First-principles data

Calculations on CaRuPb2O6 in R3 (R3 order with 43% unlike pairs) with r2SCAN meta-GGA yield a density of 7.788 g/cc, an average nearest-neighbor distance of 2.077 Å, an a of 5.950 Å and a unit-cell parameter c of 27.19 Å.

With SevenNet-l3i5 (machine-learned potential), we obtain for Ti3Co4 in #139 (remark: doubtful: it relaxed to a cell whose proportions differ from the given one's by over 8%) a C44 of 78.31 GPa, a Poisson's ratio (Hill) of 0.373, a polycrystalline P-wave velocity of 6.633 km s⁻¹, a transverse acoustic velocity vT in polycrystalline form of 2.984 km s⁻¹ and an elastic-constant Debye temperature TD of 427.7 K.

With evGW0@PBEsol, we obtain for SrPbSnO4 in #63 (same cell size and shape as SrCaSnO4) a theoretical minimum vertical band gap of 4.135 eV.

Calculations on SrMg2Sb2O8 in #148 (ε_biax = +1.5% in the (0001) plane) with HSE06 hybrid DFT yield an atomic volume of 13.7 Å³ per atom.